Task: estimate the DFT-r2SCAN result for Mg2O3Sr [Immm].
Answer: number of electrons in occupied 2p states per O atom 5.5 and band center ε_2p − E_VBM of occupied O states -1.71 eV

Q: What does DFT-r2SCAN give for MnSb5Ti10 [I422]?
A: The elastic constant C11 is 233 GPa, the elastic constant C12 is 89.7 GPa, the elastic constant C13 is 56.3 GPa, the elastic constant C33 is 209 GPa, the elastic constant C44 is 47.7 GPa and the elastic constant C66 is 85.8 GPa.

Q: What does DFT-r2SCAN give for La2Rh2Sc3 [C2/m]?
A: The number of electrons in occupied 4d states per Rh atom is 8.4 and the occupied Rh 4d band center relative to the Fermi level is -2.82 eV.

Task: estimate the DFT-r2SCAN result for cubic FeSbV.
Answer: on-site magnetic moment m_V 1.55 μ_B and on-site magnetic moment m_Fe -1.81 μ_B

Task: estimate the DFT-r2SCAN result for NaO5PtS [C2/c].
Answer: magnetic moment per atom 0.0 μ_B/atom

Q: What does DFT-r2SCAN give for P4Ru4Zr3 [Immm]?
A: The unscreened intraband plasma energy is 3.31 eV, the smallest eigenvalue of the unscreened plasma frequency tensor is 2.37 eV, the lowest-energy plasmon is 21.29 eV, the α_s (opaque sample) is 47 %, the visible light transmission (VLT) through a 10 nm film is 23 % and the energy width ΔE of the hyperbolic window is 0.00 eV.

Q: What does DFT-r2SCAN give for MnFe2Ni [I4/mmm]?
A: The saturation magnetisation μ_0M_s is 0.52 T and the spin polarisation at the Fermi level is -53 %.

Q: What does DFT-r2SCAN give for glauberite sodium calcium sulfate?
A: The CBM effective mass is 0.54 m₀.

Task: estimate the DFT-r2SCAN result for Ca4Co2NiC5 [C2/m].
Answer: DOS at E_F 0.33 per eV per atom

Task: estimate the r2SCAN+U result for cerium scandate [Pnma].
Answer: electron effective mass along b 22 m₀, effective electron mass in the c direction 25 m₀ and effective electron mass in the a direction 44 m₀

Task: estimate the DFT-r2SCAN result for AlAuLa2 [P4/mmm].
Answer: bulk modulus K 59 GPa

Q: What does DFT-r2SCAN give for Pt2HfSi [Cmcm]?
A: The DOS at E_F is 0.34 per eV per atom.